First-principles data

Q: What does DFT-r2SCAN give for FrMgI3 in P63/mmc, hexagonal?
A: The hole mass (harmonic mean over directions) is 1.051 m_e.

Task: estimate the DFT-PBEsol result for K2SnH6 in Fm-3m, cubic.
Answer: lowest optical phonon at the zone centre (negative if imaginary) 114.9 cm⁻¹

Task: estimate the DSH result for AlTaO4 in C2/m, monoclinic.
Answer: calculated smallest direct gap 7.725 eV

Task: estimate the HISS result for Ag2CdSiSeTe3 in Cm.
Answer: calculated band gap 1.48 eV

Q: What does DFT-HSE06 give for BaCaIrAgN in Imma (+0.5% biaxial strain in the (001) plane)?
A: The density of states within about 0.2 eV of the Fermi level is 0.370 states/eV per atom, the energy relative to the unstrained cell is 0.716 meV/atom and the mean in-plane stress, positive in tension is 1.007 GPa.

Q: What does rev-vdW-DF2 give for beta-MoGe2?
A: The energy of formation is -0.14 eV/atom.

Q: What does DFT-PBEsol give for Al4GeO8 in C2/m, monoclinic?
A: The hole mass (harmonic mean over directions) is 4.149 m_e, the shear modulus (Hill average) is 99.26 GPa, the Young's modulus (Hill average) is 251.5 GPa, the highest zone-centre vibration of the computed cell is 877.4 cm⁻¹, the Poisson's ratio (Hill average) is 0.267 and the longitudinal speed of sound in a polycrystal is 8.884 km/s.

Task: estimate the DFT-HSE06 result for ZrRu2Si2 in I4/mmm, tetragonal.
Answer: calculated band gap 0.00 eV

Task: estimate the DFT-PBEsol result for B4AlSb3As2 in Imm2, orthorhombic (+2.25% uniaxial deformation along [001], cell otherwise fixed).
Answer: density of states within about 0.2 eV of the Fermi level 0.101 states/eV per atom, energy relative to the unstrained cell 4.507 meV/atom and uniaxial stress, positive in tension 3.587 GPa

Task: estimate the DFT (LDA) result for Mo2SnP in Pmn21, orthorhombic (at the lattice parameters of Mo2AsP).
Answer: density of states within about 0.2 eV of the Fermi level 0.563 states/eV per atom

Task: estimate the DFT-HSE06 result for CsAgPbF6 in P312, trigonal.
Answer: calculated smallest direct gap 3.052 eV

Q: What does SCAN give for In4GaAl3As8 in P-4m2, tetragonal?
A: The calculated smallest direct gap is 0.752 eV.

Task: estimate the DFT-HSE06 result for Pt3Mg2Cu in P-3m1, trigonal.
Answer: density of states within about 0.2 eV of the Fermi level 0.357 states/eV per atom

Q: What does DFT-PBEsol give for Ba2MgB2O6 in C2/m, monoclinic?
A: The calculated smallest direct gap is 4.853 eV.

Task: estimate the DFT-r2SCAN result for Be3ZnSe3Te in Pm, monoclinic (remark: without LO-TO splitting).
Answer: top optical phonon 509 cm-1

Task: estimate the OFR2 result for ordered In0.4Al0.6P in I-4m2, tetragonal (pressurized to 3 GPa).
Answer: calculated band gap 1.40 eV